According to Meep, on r²SCAN, CsGdCdSe3 (space group #63) (gap: own, wavelength: 193, period: 100, width: 30, height: 150) has a WGP extinction ratio at 193 nm of 26.6 dB and a wire grid polarizer transmission (193 nm) of 28 %. According to Meep, on r²SCAN, Ca2InN (space group #63) has a WGP extinction ratio at 193 nm of 7.9 dB and a wire grid polarizer transmission (193 nm) of 21 %. According to Meep, on r²SCAN, Y6GaSi2 (space group #71) has a WGP extinction ratio at 193 nm of 15.4 dB and a wire grid polarizer transmission (193 nm) of 28 %. At the Meep, on r²SCAN+D4 level, tsumoite (BiTe) shows a WGP extinction ratio at 193 nm of 8.4 dB and a wire grid polarizer transmission (193 nm) of 23 %. According to Meep, on r²SCAN, Sc2GeS (space group #141) has a WGP extinction ratio at 193 nm of 23.8 dB and a wire grid polarizer transmission (193 nm) of 28 %. According to Meep, on r²SCAN, Ca3PdAu (space group #14) has a WGP extinction ratio at 193 nm of 10.1 dB and a wire grid polarizer transmission (193 nm) of 22 %. At the Meep, on PBEsol level, BaAg2As2 (space group #139) (gap: HSE06, wavelength: 193, period: 100, width: 30, height: 150) shows a WGP extinction ratio at 193 nm of 16.8 dB and a wire grid polarizer transmission (193 nm) of 27 %. According to Meep, on r²SCAN+U with the gap of HSE06, Sr2GaSbO6 (space group #87) has a WGP extinction ratio at 193 nm of 7.0 dB and a wire grid polarizer transmission (193 nm) of 65 %. At the Meep, on r²SCAN level, YNiAg (space group Cmcm) shows a WGP extinction ratio at 193 nm of 11.2 dB and a wire grid polarizer transmission (193 nm) of 23 %. At the Meep, on r²SCAN+U level, zircon-type LuCrO4 (gap: own, wavelength: 193, period: 100, width: 30, height: 150) shows a WGP extinction ratio at 193 nm of 36.4 dB and a wire grid polarizer transmission (193 nm) of 28 %. According to Meep, on r²SCAN, SrNiO3 (space group Pm-3m) has a WGP extinction ratio at 193 nm of 2.3 dB and a wire grid polarizer transmission (193 nm) of 47 %. According to Meep, on r²SCAN with the gap of HSE06, Sm6WO12 (space group #148) has a WGP extinction ratio at 193 nm of 14.1 dB and a wire grid polarizer transmission (193 nm) of 46 %.